Simulation summary

Task: estimate the r2SCAN+rVV10 result for the etch step *RuCl3 + *Cl → RuCl4(g) (the Ru is an adatom, and takes Cl from the terrace) on Ru(0001) at a terrace loading of 4.0 Cl/nm² (1.01 nm^2 surface supercell) (remark: a structure isn't fully relaxed; the open-shell product is less sure).
Answer: zero-point correction to the reaction energy (to the separated products) -0.03 eV

Task: estimate the r2SCAN+rVV10 result for the reaction SbH3(g) → SbH2* + H* (dissociative adsorption; SbH2 goes to the Ge atom and H to the Si atom) at neighbouring atoms of two dimers in one row (bare Si and bare Ge) on bare silicon (001) wafer surface, 2×1 reconstructed (periodic surface cell, 2.36 nm²).
Answer: zero-point correction to the reaction energy (from the separated reactants to the product) 0.08 eV